Computed values

| formula | space group | case | theory | result | observed |
|---|---|---|---|---|---|
| SnGe₇SeTe₇ | P1 | neutral Se antisite on the Ge site (SeGe) (site 7 of 7), 32-atom supercell | GGA-PBEsol | average displacement of first-nearest-neighbor atoms away from the defect site 0.063 Å; maximum host-atom displacement 0.208 Å | - |
| tetragonal AGS | - | substitutional In impurity at the Ga site (InGa), doped with 25% indium | CAM-B3LYP | calculated max. energy gap near EF 4.806 eV; calculated E_gap (HOMO-LUMO) 4.806 eV | undoped AgGaS2 (I-42d): band gap 2.64 eV (300 K, direct, absorption) |